| formula | symmetry | functional | calculated onset above band gap [eV] | onset of direct absorption at 10 per μm [eV] | direct absorption at 589 nm [per μm] | efficiency of an ideal solar cell 0.5 μm thick by direct absorption [%] |
|---|---|---|---|---|---|---|
| K4LaPu3O12 | I4/mmm, no. 139 | r²SCAN shifted to the HSE06 gap | 0.47 | 2.70 | 0.00 | 8.6 |